Relaxed structures from a DFT study of the aqueous cleavage of the Ga-O bond of [Ga(OH)3-OSi(OH)3]⁻ (a cluster model of a silicate of Ga) by H3PO4; 3 further explicit waters

They can include metastable forms and fragments. Learned potentials proposed many of the starting structures.

An intermediate (1 Ga, 15 H, 14 O, 1 P and 1 Si atoms, charge -1, singlet), relaxed in B3LYP-D4 in a continuum of water:
32
pbc="F F F"
O 2.272 1.356 -0.82
Si 2.424 -0.024 0.041
O 3.994 -0.446 -0.219
O 2.179 0.333 1.636
O 1.415 -1.192 -0.427
Ga -0.38 -1.495 -0.148
O -0.498 -2.726 1.223
O -1.294 -1.879 -1.714
O 1.015 -1.556 3.134
O -0.339 1.859 -1.197
P -1.342 1.522 -0.13
O -1.337 2.559 1.05
O -2.826 1.636 -0.635
O -1.134 0.118 0.475
O -3.558 -0.46 -1.963
O 0.939 2.67 2.272
O -0.336 0.138 -3.423
H 1.331 1.624 -0.991
H 4.354 -1.181 0.299
H 1.774 -0.376 2.211
H -0.313 0.801 -2.7
H -2.751 -1.044 -1.908
H 0.435 -2.056 2.499
H 1.651 -2.208 3.468
H -0.437 2.636 1.526
H 1.429 1.838 2.042
H -3.665 -0.26 -2.905
H -3.139 0.835 -1.188
H -1.288 -2.818 -1.95
H 1.494 3.393 1.94
H -1.414 -2.932 1.463
H -0.657 -0.666 -2.962

The products' complex (1 Ga, 15 H, 14 O, 1 P and 1 Si atoms, charge -1, singlet), relaxed in B3LYP-D4 in a continuum of water:
32
pbc="F F F"
O 2.508 1.046 -0.284
Si 2.387 0.608 1.286
O 1.03 1.223 1.963
O 3.604 1.282 2.156
O 2.48 -1.017 1.447
Ga -1.99 -0.09 -0.273
O -3.793 -0.371 -0.01
O -1.085 1.342 0.514
O -0.536 -0.351 3.562
O 1.295 -0.567 -2.012
P 0.391 -1.673 -1.501
O 0.451 -2.915 -2.525
O 0.761 -2.253 -0.15
O -1.096 -1.216 -1.509
O -0.076 1.536 -3.047
O -2.452 1.071 -1.972
O -1.378 -1.377 1.231
H 2.072 0.449 -0.955
H 4.504 0.962 1.999
H 0.211 1.295 1.363
H 1.871 -1.541 0.855
H -1.096 2.127 -0.052
H 0.105 0.273 3.143
H -1.171 0.212 4.03
H 0.343 -2.66 -3.456
H -2.912 1.903 -1.776
H 0.46 0.783 -2.681
H -1.141 -0.976 2.114
H 0.336 2.337 -2.689
H -1.588 1.323 -2.42
H -3.94 -0.946 0.754
H -0.553 -1.821 0.896
